Computed values

- amorphous Al2O3 with 7.2 OH per nm², O atom (bonded to H and C; donating an H bond to O) of intact adsorbed EtCOOH, coverage 0.90 per nm²: PBEsol ΔSCF on r2SCAN+rVV10 geometries (remark: not checked against measurements; one small patch, and a learned potential made the glass; the surface is metastable, as it has a lower form) core-level O 1s binding-energy shift (relative to O bonded to H and C in gaseous EtCOOH) -1.03 eV
- a-InGaZnO4, O atom (neighbours Ga at 1.81 Å (which has 4 O), Ga at 1.81 Å (4 O), In at 2.46 Å (5 O); 2.62 Å from the defect) at interstitial H (charge -1; as H on metal; nearest metals In at 1.9 Å, In at 2.0 Å, Ga at 3.2 Å, Ga at 3.3 Å and Ga at 3.4 Å): HSE06 ΔSCF on r2SCAN geometries (remark: not checked against measurements; a learned potential made the glass; usually not the lowest form at this charge; includes a lasting rearrangement of the glass; without the cell's charged background, about 0.2 eV higher per unit of positive charge) O 1s core-level shift (CLS) from the mean O binding energy in the pristine film 0.18 eV
- amorphous gallium zinc oxide with an atomic Ga:Zn ratio of 5:1, O atom (neighbours Ga at 1.85 Å (which has 4 O), Ga at 1.96 Å (4 O), Zn at 2.01 Å (4 O), Ga at 2.25 Å (5 O); 3.12 Å from the defect) at an O vacancy (charge +2; the missing O was bonded to 1 Ga and 2 Zn; nearest metals Ga at 2.3 Å, Zn at 2.9 Å, Ga at 2.9 Å, Zn at 2.9 Å and Ga at 3.3 Å): LAK ΔSCF on r2SCAN geometries (remark: not checked against measurements; a learned potential made the glass; without the cell's charged background, about 0.2 eV higher per unit of positive charge) O 1s core-level shift (CLS) from the mean O binding energy in the pristine film 0.75 eV
- quartz (SiO2) (P3_221), Mg substituting for Si neighboring Mg substituting for Si, charge -2, atom: O with 1 O at 1.50 Å and 2 Mg at 1.99 to 2.03 Å, 1.7 Å from the defect: r2SCAN ΔSCF (remark: such values missed their lab check; less sure, as charge may have moved towards the hole) O 1s core-level shift relative to the perfect crystal -1.79 eV, ΔE_B(O 1s) due to final-state effects (vs. the pristine host) -0.60 eV